Simulation summary

Crystal, Space group, Method, Share of polar phonons in the pure crystal's scattering of electrons at 900 K [%], Ratio of the best axis's peak power factor with electrons at 900 K by AMSET to the worst axis's at that doping, Peak power factor with electrons at 900 K by AMSET along the best axis [μW/(cm K²)], Conductivity with 10¹⁹ electrons per cm³ at 900 K by AMSET [S/cm], Mobility with 10¹⁹ electrons per cm³ at 900 K by AMSET [cm²/(V s)]
WLu2O6, P2/c, "AMSET without the carriers' screening of phonons (r2SCAN's bands fitted to HSE06's, with spin-orbit coupling)", 98, 2.3, 1.0, 0.00, 0.0
Mo3La2O12, C2/c, "AMSET without the carriers' screening of phonons (r2SCAN's bands fitted to HSE06's, with spin-orbit coupling)", 98, 2.9, 1.1, 0.00, 0.0